DFT results

PBEsol predicts that sulfur replacing selenium (site 2 of 4) in a sheet of WMo<sub>2</sub>Se<sub>4</sub>Te<sub>2</sub> (1 of 12 replaced) (remark: doubtful) has an ionization energy of 5.39 eV.

r2SCAN+D3(BJ) predicts that an atomically thin sheet of MgAu<sub>2</sub>F<sub>8</sub> (#12) (number of layers: 1) has an ionization energy of 8.46 eV.

HSE06 predicts that the (001) surface of MgS<sub>2</sub> (#205) (slab thickness = 6.1 Å) has an ionization energy of 6.27 eV.

vdW-DF-cx gives the (11-20) surface of ScBN<sub>2</sub> (#156) (slab thickness = 9.1 Å) an ionization energy of 2.39 eV.

WC predicts that the (100) surface of Ba<sub>2</sub>HgSbBi (#36) (slab thickness = 9.8 Å) has an ionization energy of 3.66 eV.

HSE06 predicts that the (100) surface of MgCu<sub>2</sub>GeSe<sub>4</sub> (#121) (slab thickness = 11.4 Å) has an ionization energy of 6.51 eV.

HSE06 gives the (100) surface of KAg<sub>2</sub>SbSe<sub>4</sub> (#121) (slab thickness = 14.0 Å) an ionization energy of 5.48 eV.

PBEsol predicts that the (11-20) surface of Pb<sub>3</sub>CdS<sub>2</sub>Se<sub>2</sub> (#166) (slab thickness = 4.2 Å) has an ionization energy of 5.00 eV.